Calculated properties

At the PBE0-D3(BJ)//ωB97X-D3(BJ) level, dissociative electron attachment to gas-phase MgF(NH2) yielding F⁻ and Mg(NH2) (remark: not checked against measurements) shows a thermochemical threshold at 0 K of 2.61 eV.
At the HISS level, a Si vacancy (V_Si) near the interface of a coherent Si0.75Ge0.25 film on Si(001) (in Si0.75Ge0.25, 4.8 Å from interface 1, bonded to 4 Si atoms) (remark: one site in one model; a metastable level in HSE06; the defect moves or rebonds away from this site; includes a wider rearrangement of the stack; the same calculation in HSE06 missed its lab check) shows a (+1/0) charge transition level above the VBM of Si0.75Ge0.25 of 0.04 eV.
According to RPBE on rescaled r²SCAN geometries, N migration by the interstitial mechanism in IrAl in Pm-3m (remark: not checked against measurements; the real crystal is probably full of vacancies, unlike this ideal one) has an Em (3D diffusion, without ZPE) of 0.49 eV and a 3D diffusion barrier with r2SCAN zero-point correction of 0.46 eV.
According to r²SCAN + T-matrix and Boltzmann transport, a B-on-P substitution (B_P) in zinc-blende AlP in F-43m (defect charge -2, conc. 1E20 cm-3, temp. 300 K, relaxation-time approx., w/o free-carrier scattering) (remark: this method missed its lab check on dopants that give free carriers; the defect's scattering is probably a little low) has a cut-off frequency below which phonon modes account for 50% of the lattice heat conduction of 2.8 THz and a phonon mean free path Λ corresponding to a normalized cumulative thermal conductivity of 50% of 240 nm.